Calculated properties

We ran G0W0@ωB97X-D3(BJ)//ωB97X-D3(BJ) on gaseous Fe(acac)3 (name: tris(acetylacetonato)iron) (remark: not checked against measurements) and found that its binding energy of occupied level 31, counted from the highest, with levels of like energy grouped is 15.4 eV, its binding energy of occupied level 32, counted from the highest, with levels of like energy grouped is 15.9 eV, its binding energy of occupied level 33, counted from the highest, with levels of like energy grouped is 15.9 eV, its binding energy of occupied level 34, counted from the highest, with levels of like energy grouped is 16.0 eV, its binding energy of occupied level 35, counted from the highest, with levels of like energy grouped is 16.2 eV and its binding energy of occupied level 36, counted from the highest, with levels of like energy grouped is 16.7 eV.